With WC, we obtain for Rh on the Ge site in α-cristobalite germanium(IV) oxide (1 in 8) a total spin magnetic moment of the cell of 1 Bohr magnetons and a maximum site-projected spin moment of 0.601 Bohr magnetons.

With r²SCAN, we obtain for Gd substituting for Ta in Ba2BiTaO6 (R-3) (1 in 4) (remark: doubtful) a total spin magnetic moment of the cell of 5 Bohr magnetons.

With OFR2, we obtain for As on the S site (site 2 of 4) in Ag2ZnSiS4 (Pc, No. 7) (1 in 16) a total spin magnetic moment of the cell of 0.996 Bohr magnetons and a maximum site-projected spin moment of 0.241 Bohr magnetons.

With r²SCAN, we obtain for a neutral Cs interstitial in Cs3MnI5 (I4/mcm, No. 140) (36-atom cell) a total spin magnetic moment of the cell of 19 Bohr magnetons and a maximum site-projected spin moment of 4.444 Bohr magnetons.